Simulation summary

When a complex of antisite B on the N sublattice and antisite B on the N sublattice in hexagonal BN (at the measured lattice, charge -1, spin 1/2, about Cs symmetry, nucleus: B with 3 N at 1.45 to 1.47 Å, 3.1 Å from the atom with the most spin, mean of 2 alike) is calculated with HSE06 (remark: in a test radical the isotropic part was over 25% off the all-electron value), the a_iso(¹¹B) is 0.63 MHz and the ¹¹B anisotropic hyperfine constant b (A∥ = a + 2b) is 0.83 MHz.